First-principles data

At the r2SCAN meta-GGA level, cubic HfN in Fm-3m, cubic (in tension along [100], other stresses relaxed) shows a lowest phonon frequency at 5% tensile strain (small-supercell wavevectors, translational modes excluded, negative if imaginary) of 2.19 THz and a lowest phonon frequency at 7.5% tensile strain (small-supercell wavevectors, translational modes excluded, negative if imaginary) of 1.42 THz.
At the r2SCAN meta-GGA level, Ir in Fm-3m (in compression along [110], other stresses relaxed) (remark: past the first instability in r2SCAN) shows a lowest vibrational frequency of a small supercell strained 12% in compression (rigid translations removed, imaginary shown as negative) of -1.81 THz and a lowest vibrational frequency of a small supercell strained 17.4% in compression (rigid translations removed, imaginary shown as negative) of -5.44 THz.